{"compound": "ordered PbMgS0.5TeSe0.5", "space_group": "Amm2, #38", "method": "vdW-DF-cx", "volume [Å^3/atom]": 29.5}
{"compound": "YLaAl2Si2", "space_group": "P-3m1", "method": "r²SCAN", "volume [Å^3/atom]": 21.7}
{"compound": "Cs2TlCl3", "space_group": "Immm, #71", "method": "AM05", "volume [Å^3/atom]": 39.7}
{"compound": "Ru4Al3Ge", "space_group": "Pmmm, #47", "method": "LAK", "volume [Å^3/atom]": 13.7}
{"compound": "WPt2Ni", "space_group": "Pmmm, #47", "method": "HSEsol+SOC", "volume [Å^3/atom]": 13.7}
{"compound": "La2PdPtIn2Ga4", "space_group": "C222", "method": "r²SCAN+D3(BJ)", "volume [Å^3/atom]": 20.6}
{"compound": "ordered ZnS0.4Se0.2Te0.4", "space_group": "Cm, #8", "system": "biaxial ε_∥ = -2%, (001) plane", "method": "Stillinger-Weber (force field)", "volume [Å^3/atom]": 23.4}
{"compound": "Sc3TaO", "space_group": "Pm-3m, #221", "method": "SevenNet-0 (machine-learned potential)", "volume [Å^3/atom]": 17.9}